{"compound": "ZrSiC2", "space_group": "P63mc", "method": "LDA (VWN)", "mh* (harmonic average over directions) [m_e]": 0.723}
{"compound": "Pt2In", "space_group": "P63/mmc", "system": "at 20 GPa", "method": "MACE-MPA-0 (machine-learned potential)", "volume per atom [Å3/atom]": 16}
{"compound": "tetragonal Fe₃Ag₂Co₃Ga₂", "space_group": "P4mm", "method": "PBE", "ρ_calc [g/cc]": 8.613, "⟨dNN⟩ [Å]": 2.562, "cell length a [Å]": 2.850, "unit cell dimension c [Å]": 16.60, "mean bond length between the Ag site and its 14 nearest neighbours [Å]": 2.966}
{"compound": "rhombohedral Nb₂Zr₂C₃N", "space_group": "R3̄m", "method": "PET-MAD-S 1.6 (machine-learned potential)", "volume per atom [Å3/atom]": 12}
{"compound": "Hf3GeO8", "space_group": "Cmmm", "system": "at 6 GPa", "method": "PBEsol", "average electron effective mass [m_e]": 0.73}
{"compound": "RePt9", "space_group": "P-6m2", "system": "at 12 GPa", "method": "LDA", "mean density of states in a window of roughly ±0.2 eV centred on EF [states/eV per atom]": 1.421}
{"compound": "InGa4P4Sb", "space_group": "R3m", "system": "+1% uniaxial strain along [0001], other dimensions held", "method": "PBEsol", "⟨dNN⟩ [Å]": 2.409, "minimum first-shell distance around In [Å]": 2.503, "maximum first-shell In–neighbour separation r_max [Å]": 2.557}
{"compound": "Bi2SbTe3", "space_group": "P3m1", "method": "PET-OMat-S (machine-learned potential)", "remark": "doubtful: it includes the strain energy of another functional's geometry", "formation enthalpy [eV/atom]": -0.1}
{"compound": "monoclinic Mg₃Cd₅O₈", "space_group": "Pm", "method": "PBEsol", "calculated VBM–CBM gap [eV]": 0.5}
{"compound": "rhombohedral PbTiO₃ (lead titanium oxide)", "space_group": "R32", "system": "cell parameters taken from PbSnO₃", "method": "PBE", "calculated minimum direct band gap [eV]": 0.762}
{"compound": "tetragonal MgLaScO₄", "space_group": "I4mm", "method": "PBE", "average electron effective mass [m_e]": 0.65}
{"compound": "trigonal Fe₃Co₁₀Pd", "space_group": "P3m1", "method": "EAM (force field)", "compression modulus [GPa]": 170}